* Co2Ta9S6 [P-62m]: r2SCAN+rVV10 largest atomic moment 0.95 μB, magnetisation 0.00 T, size of the spin polarisation at Fermi level 0.00 %, lead of parallel spins over the best other order -65 meV per magnetic atom
* PbCu3O6 [No. 12]: r2SCAN (remark: the magnetic order is undecided) largest atomic moment 0.25 μB, magnetisation 0.00 T, size of the spin polarisation at Fermi level 0.00 %, lead of parallel spins over the best other order -12 meV per magnetic atom
* Zn2MnGeO6 [No. 146]: r2SCAN+U largest atomic moment 2.63 μB, magnetisation 0.36 T, lead of parallel spins over the best other order 1 meV per magnetic atom
* Ca3La2Ag3VF18 [No. 6]: PBE0 largest atomic moment 1.50 μB, magnetisation 0.06 T, lead of parallel spins over the best other order 0.0 meV per magnetic atom
* Co6AlGe [No. 225]: r2SCAN largest atomic moment 1.66 μB, magnetisation 1.19 T, size of the spin polarisation at Fermi level 49 %, lead of parallel spins over the best other order 62 meV per magnetic atom
* LaCr4Al8 [I4/mmm]: r2SCAN largest atomic moment 3.02 μB, magnetisation 0.00 T, size of the spin polarisation at Fermi level 0.00 %, lead of parallel spins over the best other order -403 meV per magnetic atom
* V3S4 [C2/m]: r2SCAN+rVV10 largest atomic moment 1.81 μB, magnetisation 0.00 T, size of the spin polarisation at Fermi level 0.00 %, lead of parallel spins over the best other order -118.3 meV per magnetic atom
* BaCuO2 [Cmcm]: r2SCAN largest atomic moment 0.57 μB, magnetisation 0.00 T, lead of parallel spins over the best other order -6 meV per magnetic atom